We ran ωB97M-V//ωB97X-D3(BJ) on the gas-phase dissociative ionization e⁻ + AlCl2(NC4H8) → AlCl(NC4H8) + Cl⁺ + 2 e⁻ (ligand: pyrrolidino) (remark: not checked against measurements) and found that its thermochemical threshold at 0 K is 18.19 eV.
We ran CCSD(T)//ωB97X-D3(BJ) on the F⁺ + CF3C(CF2)CH2 + 2e⁻ channel in electron ionization of gaseous (CF3)2C=CH2 (parent molecule: hexafluoroisobutene) and found that its thermochemical threshold at 0 K is 22.26 eV.